Calculated properties

| Compound | Space group | Case | Method | Remark | Result | experimental value |
|---|---|---|---|---|---|---|
| YAlN2 | P3m1 | under biaxial strain of -1.6% in the (0001) plane | DFT (PBEsol) | - | electron band mass 0.31 m0 | - |
| Ga5InN6 | P3m1 | - | DFT-LDA | - | calculated lowest direct bandgap 0.804 eV | - |
| MnNiCl2I2 | Cm | [001] axis strained uniaxially by +0.8% | rev-vdW-DF2 | - | lattice constant a 12.56 Å; b-axis lattice constant 3.795 Å; c lattice constant 6.605 Å; crystal density 4.700 g/cc; mean nearest-neighbor separation 2.568 Å; shortest Mn–neighbor distance in the first coordination shell 2.505 Å | - |
| NiO (nickelous oxide) | R-3m | +2.4% axial strain along [0001] at fixed cross-section | DFT (PBEsol) | doubtful | hole effective mass (harmonic mean over directions) 0.960 m0 | unstrained NiO (rocksalt, Fm-3m): hole mass 6 m_e |
| fluorite-type Al2Cu | - | under 5 GPa pressure | PET-OMat-S (machine-learned potential) | - | lowest optical phonon frequency at Γ (imaginary shown as negative) 281.0 cm-1 | - |
| Cs2SnPbCl3Br3 | Pm | under 3 GPa pressure | SevenNet-l3i5+D3(BJ) (machine-learned potential) | - | average volume per atom 32 Å3/atom | - |
| Pb2FeNbO6 | Pmm2 | AFM, alternating (100) planes | DFT (PBEsol) | doubtful | ΔE relative to the FM-initialized calculation -104.9 meV per Fe atom | - |
| KInHf2Se6 | Amm2 | - | DFT-LDA | - | density of states within about 0.2 eV of the Fermi energy 0.241 states/eV per atom | - |